Simulation summary

* GaIn$_{3}$Se$_{2}$Te$_{2}$ (R3m), sheared by +0.75% between the [1$\bar{1}$00] and [11$\bar{2}$0] axes: PET-MAD-S 1.6+D3(BJ) (machine-learned potential) elastic strain energy 0.075 meV per atom, shear stress τ 0.135 GPa
* LiNbO3-type ZnGeO3 (R3c), +3.6% shear strain between [1-100] and [11-20]: rigid-ion Morse (force field) elastic strain energy 5.037 meV per atom, shear stress τ 4.722 GPa
* CaCuFTe (P4/nmm), (001)-plane biaxial strain: +1.5%: vdW-DF3-opt2 elastic strain energy 2.016 meV per atom, mean in-plane normal stress in the tension-positive convention 1.305 GPa
* Al$_{2}$As$_{2}$InN (P3m1), +3% (0001) biaxial strain, out-of-plane dimension fixed: r2SCAN elastic strain energy 21.75 meV per atom, mean in-plane normal stress in the tension-positive convention 5.466 GPa
* BeHgS$_{3}$Zn (Imm2), (100)-plane biaxial strain: +1.5%: PET-OMAD-S (machine-learned potential) elastic strain energy 3.600 meV per atom, mean in-plane normal stress in the tension-positive convention 2.015 GPa
* beta-Mg$_{2}$Si, (110)-plane biaxial strain: -1.5%: PBEsol+D3(BJ) elastic strain energy 4.261 meV per atom, mean in-plane normal stress in the tension-positive convention -2.262 GPa
* anatase TiO2 (I41/amd), +1.6% uniaxial strain along [001], other dimensions held: Buckingham (force field) elastic strain energy 1.842 meV per atom, σ (uniaxial, tension positive) 3.229 GPa
* 4H-SZn (P6$_{3}$mc), uniaxial [0001] strain of -1%: Stillinger-Weber (force field) elastic strain energy 0.386 meV per atom, σ (uniaxial, tension positive) -0.667 GPa
* MoS$_{2}$Se$_{6}$W$_{3}$ (P3m1), +1.5% (0001) biaxial strain, out-of-plane dimension fixed: PET-OMat-S+D3(BJ) (machine-learned potential) elastic strain energy 6.365 meV per atom, mean in-plane normal stress in the tension-positive convention 3.412 GPa
* Li$_{4}$RaSb$_{2}$ (R$\bar{3}$m), (0001)-plane biaxial strain: +0.5%: PBEsol elastic strain energy 0.308 meV per atom, mean in-plane normal stress in the tension-positive convention 0.391 GPa
* O$_{2}$Sn (Pbca), (001)-plane biaxial strain: +0.5%: SevenNet-l3i5 (machine-learned potential) elastic strain energy 0.586 meV per atom, mean in-plane normal stress in the tension-positive convention 1.587 GPa
* roquesite (CuInS$_{2}$), (100)-plane biaxial strain: -2%: WC elastic strain energy 4.115 meV per atom, mean in-plane normal stress in the tension-positive convention -1.524 GPa
* TaTe$_{4}$ (P4/mcc), uniaxial ε_[001] = +1.6%, ε$_{⊥}$ = 0: PBEsol elastic strain energy 2.248 meV per atom, σ (uniaxial, tension positive) 1.547 GPa
* RbAlPH (P63mc), +3% biaxial strain in the (0001) plane, other dimensions held: SCAN elastic strain energy 13.82 meV per atom, mean in-plane normal stress in the tension-positive convention 3.296 GPa
* PTa (I4$_{1}$md), +1.6% (001) biaxial strain, out-of-plane dimension fixed: PBEsol elastic strain energy 12.93 meV per atom, mean in-plane normal stress in the tension-positive convention 8.224 GPa
* CuScSi (P6$_{3}$/mmc), (0001)-plane biaxial strain: +0.8%: PET-MAD-S 1.6 (machine-learned potential) elastic strain energy 1.348 meV per atom, mean in-plane normal stress in the tension-positive convention 1.698 GPa